Simulation summary

Compound	Space group	Case	Functional	Remark	V/N [Å³ per atom]
Sc3Sb2Te	P-3m1	-	HSE12	-	25.2
RhAl2Cu2	P4/m	1 + 1 superlattice	MACE-MPA-0 (machine-learned potential)	doubtful: it relaxed to a cell whose proportions differ from the given one's by over 8%	13.1
Sn3Pb3SeSTe4	Pm	1/1 superlattice	DFT-PBEsol	-	30.2
LaFe2Sn2	I4/mmm	-	DFT-PBEsol	-	21.0
AgCuAlGaSe2Te2	C2	1/1 superlattice	DFT-r2SCAN	-	26.0
Ta2Nb2Mn3Fe	Pmm2	2/2 superlattice	DFT-PBEsol	-	13.8
MgZnC	P4/mmm	4/4 superlattice	DFT-r2SCAN	-	12.3
V2Ru3Ir3	R-3m	1/1 superlattice	SOGGA	-	13.3